| Crystal | Space group | Case | Functional | Remark | Result |
|---|---|---|---|---|---|
| hexagonal germanium dioxide | - | pair made of silicon at the germanium position and silicon at the germanium position, charge 0, C1 symmetry, local vibrational mode: the 3rd highest of 16 | r2SCAN meta-GGA | may lie within the host's longitudinal optical band | proportion of the vibrational mode's kinetic energy carried by an O neighbour 1.63 Å away from the Si of the defect (3rd greatest share of 3 such neighbours) 0.04 |
| ZB indium phosphide | - | pair made of beryllium at the indium position and phosphorus on the indium site, charge 0, Cs symmetry, local vibrational mode: the 10th highest of 13 found about its light atoms, in a phonon gap | r2SCAN meta-GGA | further local modes may be missing | fraction of the mode's kinetic energy on a P atom 2.24 Å from the defect's Be atom (larger fraction of 2 such atoms) 0.27; squared amplitude of the normalised mass-weighted eigenvector on a P atom 2.24 Å from the defect Be, smaller of 2 such values 0.24; fractional contribution of the defect's beryllium atom to the kinetic energy of the mode 0.12; fractional contribution to the mode kinetic energy from one P neighbor 2.31 Å from the defect's P 0.09; fractional contribution to the mode kinetic energy from an In atom in the neighbourhood of the defect 0.03; fractional contribution to the mode kinetic energy from a P neighbour 2.27 Å away from the Be of the defect 0.02 |
| wurtzite GaN | P63mc | Al on Ga's site next to B on Ga's site, charge +1, Cs symmetry, local vibrational mode: the 2nd highest of 10 found about its light atoms | r2SCAN meta-GGA | further local modes may be missing | fractional contribution of the defect's boron atom to the kinetic energy of the mode 0.66; modal KE fraction (N neighbour, 1.54 Å from defect B) 0.14; proportion of the vibrational mode's kinetic energy carried by an N neighbour 1.53 Å away from the B of the defect (greater share of 2 such neighbours) 0.08; fraction of the mode's kinetic energy on an N atom 1.53 Å from the defect's B (smaller fraction of 2 such atoms) 0.06; polar angle θ of the displacement relative to c (defect B) 90 deg |
| C | Fd-3m | Mg on C's site next to interstitial H, charge 0, Cs symmetry, local vibrational mode: the 2nd highest of 2, a bend or wag of H across its bond to C | r2SCAN meta-GGA | may depend on the cell's size and k-points | fractional contribution of the defect's hydrogen atom to the kinetic energy of the mode 0.47; fractional contribution to the mode kinetic energy from a C neighbour 1.04 Å away from the H of the defect 0.27; squared amplitude of the normalized mass-weighted eigenvector on a nearby C atom (larger value of 2 such atoms) 0.07; fraction of the mode's kinetic energy on a nearby C atom (smaller contribution of 2 such atoms) 0.07; angle between ⟨100⟩ and the displacement of the defect H atom 21 deg |
| 4H-silicon carbide | - | pair made of aluminum at the silicon position and boron at the carbon position, 4H polytype, charge +4, C3v symmetry, local vibrational mode: the highest of 2, mostly of atoms other than the defect's B, 2-fold degenerate, in a phonon gap | r2SCAN meta-GGA | - | fractional contribution to the mode kinetic energy from a C neighbour 1.78 Å away from the B of the defect 0.17; fractional contribution to the mode kinetic energy from a C neighbour 1.77 Å away from the B of the defect 0.13; fractional contribution to the mode kinetic energy from a C neighbour 1.76 Å away from the B of the defect 0.12; largest single-atom fractional contribution to the kinetic energy of the mode among 4 nearby carbon atoms 0.07; normalized kinetic energy distribution (KED) weight of the C atom contributing 2nd most to the mode out of 4 nearby 0.06; modal KE fraction (nearby C, 3rd highest value of 4) 0.05 |
| cubic gallium arsenide | - | pair made of zinc at the gallium position and the lithium interstitial, charge 0, C2v symmetry, local vibrational mode: the 2nd highest of 3 | r2SCAN meta-GGA | - | fractional contribution of the defect's lithium atom to the kinetic energy of the mode 0.86; proportion of the vibrational mode's kinetic energy carried by an As neighbour 2.47 Å away from the Li of the defect (greater share of 2 such neighbours) 0.03; fraction of the mode's kinetic energy on an As atom 2.47 Å from the defect's Li (smaller fraction of 2 such atoms) 0.03; modal KE fraction (As neighbour, 2.52 Å from defect Li) 0.03; angle between ⟨100⟩ and the displacement of the defect Li atom 8 deg |
| zinc-blende AlAs | F-43m | C on As's site next to Te on As's site, charge 0, Cs symmetry, local vibrational mode: the highest of 13 found about its light atoms, mainly a stretch of Al-C | r2SCAN meta-GGA | further local modes may be missing | fractional contribution of the defect's carbon atom to the kinetic energy of the mode 0.82; modal KE fraction (Al neighbour, 2.00 Å from defect C) 0.13; proportion of the vibrational mode's kinetic energy carried by an Al neighbour 2.03 Å away from the C of the defect (greater share of 2 such neighbours) 0.02; fraction of the mode's kinetic energy on an Al atom 2.03 Å from the defect's C (smaller fraction of 2 such atoms) 0.02; angle between ⟨111⟩ and the displacement of the defect C atom 20 deg |
| cubic yttrium oxide | Ia-3 | pair made of nitrogen at the oxygen position and the oxygen vacancy, charge -1, C1 symmetry, local vibrational mode: the only one | r2SCAN meta-GGA | may lie within the host's longitudinal optical band | fractional contribution of the defect's nitrogen atom to the kinetic energy of the mode 0.53; angle between ⟨111⟩ and the displacement of the defect N atom 20 deg |
| monoclinic zirconia | - | pair made of calcium at the zirconium position and nitrogen at the oxygen position, charge +1, at a 3-fold site of O, C1 symmetry, local vibrational mode: the only one, mainly a stretch of O-N | r2SCAN meta-GGA | - | fractional contribution of the defect's nitrogen atom to the kinetic energy of the mode 0.55; modal KE fraction (O neighbour, 1.25 Å from defect N) 0.45 |
| 2H-aluminum nitride | - | pair made of boron at the aluminum position and a nitrogen self-interstitial, charge -1, Cs symmetry, local vibrational mode: the 3rd highest of 3, in a phonon gap | r2SCAN meta-GGA | - | modal KE fraction (N neighbour, 1.70 Å from defect B) 0.19; modal KE fraction (N neighbour, 1.71 Å from defect B) 0.15; fractional contribution of the defect's nitrogen atom to the kinetic energy of the mode 0.10; modal KE fraction (N neighbour, 1.65 Å from defect B) 0.06; modal KE fraction (Al neighbour, 2.13 Å from defect N) 0.02; modal KE fraction (Al neighbour, 2.14 Å from defect N) 0.02 |
| hafnon (hafnium silicate) | - | pair made of aluminum at the silicon position and silicon on the hafnium site, charge -2, C1 symmetry, local vibrational mode: the highest of 2, in a phonon gap | r2SCAN meta-GGA | - | modal KE fraction (O neighbour, 1.73 Å from defect Al) 0.36; modal KE fraction (O neighbour, 1.72 Å from defect Al) 0.27; fractional contribution of the defect's aluminum atom to the kinetic energy of the mode 0.21; polar angle θ of the displacement relative to c (defect Al) 89 deg |
| hexagonal lanthanum oxide | P-3m1 | pair made of fluorine at the oxygen position and nitrogen at the oxygen position, charge 0, at a 6-fold site of O and a 4-fold site of O, Cs symmetry, local vibrational mode: the only one | r2SCAN meta-GGA | may lie within the host's longitudinal optical band | fractional contribution of the defect's nitrogen atom to the kinetic energy of the mode 0.58; proportion of the vibrational mode's kinetic energy carried by an O neighbour 3.08 Å away from the F of the defect (greater share of 2 such neighbours) 0.04; fraction of the mode's kinetic energy on an O atom 3.08 Å from the defect's F (smaller fraction of 2 such atoms) 0.04; polar angle θ of the displacement relative to c (defect N) 90 deg |